DFT results

At the r2SCAN+rVV10 level, a 3-atom In cluster on TiN(111), with a full layer of NH in the places of the next N (lowest flat-lying form) (remark: an idealized termination) shows a shortest In-In distance in the cluster of 3.23 Å, a shortest interatomic distance to N in the surface of 2.33 Å, a total Bader charge of the cluster of 1.92 e, a μ_spin(cluster), Hirshfeld of 0.0 Bohr magnetons and an E_adh (vs. isolated cluster at its as-adsorbed geometry, positive if bound) of 2.78 eV.
According to r2SCAN+rVV10, a supported In_5 cluster on 1L SnS₂ (1T polytype) (energetically best arrangement flat on the substrate) has a shortest In-In distance in the cluster of 3.55 Å, a shortest interatomic distance to S in the surface of 2.76 Å, a total Bader charge of the cluster of 3.02 e, a μ_spin(cluster), Hirshfeld of 0.0 Bohr magnetons and an E_adh (vs. isolated cluster at its as-adsorbed geometry, positive if bound) of 7.31 eV.
At the PBEsol level, In_4/β-Mo₂N(001) (bare surface) (lowest-energy 3D or upright configuration) shows a shortest In-In distance in the cluster of 2.84 Å, a shortest interatomic distance to N in the surface of 2.38 Å, a total Bader charge of the cluster of 0.04 e, a μ_spin(cluster), Hirshfeld of 0.0 Bohr magnetons and an E_adh (vs. isolated cluster at its as-adsorbed geometry, positive if bound) of 7.51 eV.